compound & space group & theory & F$_{vib}$(50 K) [meV/atom] & F$_{vib}$(100 K) [meV/atom] & F$_{vib}$(200 K) [meV/atom] & F$_{vib}$(298 K) [meV/atom] & F$_{vib}$(600 K) [meV/atom] & F$_{vib}$(1000 K) [meV/atom] \\
\hline
CsGdMo2O8 & P2/c & DFT-r2SCAN & 65 & 62 & 47 & 25 & -78 & -270 \\
GaSiTe3 & P-31m & r2SCAN+rVV10 & 26 & 20 & -6 & -43 & -199 & -466 \\
KPb$_2$(CO$_3$)$_2$F & P6$_3$/mmc, no. 194 & r2SCAN+rVV10 & 82 & 78 & 63 & 39 & -65 & -255 \\
BaTi2F10 & C2/c & DFT-r2SCAN & 55 & 53 & 40 & 20 & -82 & -274 \\
Ho2O3 & Ia-3 & DFT-r2SCAN & 57 & 55 & 45 & 26 & -69 & -253 \\
In$_5$As$_3$Se$_3$ & Pmm2, no. 25 & r2SCAN+rVV10 & 25 & 18 & -7 & -44 & -200 & -466 \\
Cu$_3$CdTi$_4$O$_{12}$ & Im-3, no. 204 & DFT-r2SCAN & 64 & 63 & 54 & 37 & -49 & -220 \\
CaP$_2$N$_4$ & Cc, no. 9 & DFT-r2SCAN & 104 & 103 & 98 & 88 & 27 & -102 \\
Sc2Se3 & R-3 & DFT-r2SCAN & 30 & 26 & 7 & -23 & -158 & -397 \\
PbFeP$_2$O$_7$ & P2$_1$/c, no. 14 & r2SCAN+U & 85 & 83 & 72 & 55 & -30 & -194 \\
Mg$_2$MnIn$_3$S$_8$ & C2/m, no. 12 & DFT-r2SCAN & 38 & 35 & 20 & -6 & -126 & -344 \\
Ta2Co2GaSb & I-42d & DFT-r2SCAN & 36 & 33 & 18 & -8 & -129 & -349 \\
K$_2$Pb$_2$Ge$_2$O$_7$ & P-3, no. 147 & DFT-r2SCAN & 55 & 51 & 34 & 9 & -107 & -316 \\
Gd$_3$AlCrS$_7$ & P1, no. 1 & DFT-r2SCAN & 38 & 35 & 18 & -9 & -132 & -354 \\
Li$_4$TlF$_7$ & F-43m, no. 216 & DFT-r2SCAN & 57 & 55 & 43 & 24 & -74 & -261 \\
Ca$_3$Co$_4$Sn$_{13}$ & Pm-3n, no. 223 & DFT-r2SCAN & 22 & 16 & -10 & -47 & -205 & -474 \\
SrNp$_2$F$_{12}$ & I4/mcm, no. 140 & DFT-r2SCAN & 45 & 41 & 25 & 0.0 & -117 & -331 \\
ScGe & Cmcm, no. 63 & DFT-r2SCAN & 34 & 32 & 16 & -10 & -132 & -354 \\
Co$_3$FeO$_8$ & Cc, no. 9 & r2SCAN+U & 79 & 78 & 73 & 62 & -6 & -150 \\
Cs$_3$V$_2$Br$_9$ & P6$_3$/mmc, no. 194 & r2SCAN+U+rVV10 & 18 & 10 & -21 & -64 & -240 & -532 \\
Sr$_2$MnTaO$_6$ & P2$_1$/c, no. 14 & r2SCAN+U & 58 & 56 & 45 & 26 & -71 & -257 \\
Sc2W3O12 & Pbcn & DFT-r2SCAN & 71 & 68 & 56 & 36 & -61 & -242 \\
CsDyZnTe$_3$ & Cmcm, no. 63 & r2SCAN+rVV10 & 16 & 7 & -24 & -68 & -247 & -544 \\
CrP$_2$S$_6$ & R3, no. 146 & r2SCAN+rVV10 & 49 & 46 & 33 & 11 & -96 & -295 \\
L12 FePd$_3$ & - & DFT-r2SCAN & 27 & 23 & 2 & -29 & -170 & -416 \\
Mg$_3$Cr$_2$Si$_3$O$_{12}$ garnet & - & r2SCAN+U & 85 & 85 & 79 & 67 & -3 & -147 \\
NiGa$_5$ & I4/mcm, no. 140 & DFT-r2SCAN & 25 & 20 & -2 & -36 & -184 & -439 \\
trirutile-type NiTa$_2$O$_6$ & - & r2SCAN+U & 68 & 66 & 57 & 41 & -45 & -215 \\
BaMnGaF$_7$ & C2/c, no. 15 & r2SCAN+U & 47 & 44 & 30 & 7 & -103 & -307 \\
CuFe$_2$(AsO$_4$)$_2$(OH)$_2$ & P-1, no. 2 & r2SCAN+U & 102 & 100 & 93 & 78 & 3 & -149 \\
Zr$_2$TaC$_2$ & C2/c, no. 15 & DFT-r2SCAN & 62 & 61 & 50 & 32 & -59 & -237 \\
BaTm$_2$NiO$_5$ & Immm, no. 71 & r2SCAN+U & 52 & 50 & 37 & 16 & -89 & -285 \\